In-Ga-Zn oxide (amorphous, 2:1:2 metal atomic ratio), O atom (of those within 4 Å) whose 1s level changes most at an O vacancy holding one H (charge +1) / LAK ΔSCF on r2SCAN geometries (remark: not checked against measurements; a learned potential made the glass; some sites include a lasting rearrangement of the glass) / site-to-site variation (1σ) in the O 1s core-level shift across 21 sites 0.35 eV
LiF surface with (100) orientation, reaction Li* + F* + 2 NMe3(g) → Li vacancy + LiF(NMe3)2(g) at a top Li atom (originally bonded to 5 F), periodic surface cell, 1.18 nm² in area / r2SCAN+rVV10 (remark: not checked against measurements) / ΔE_overall per atom removed 2.50 eV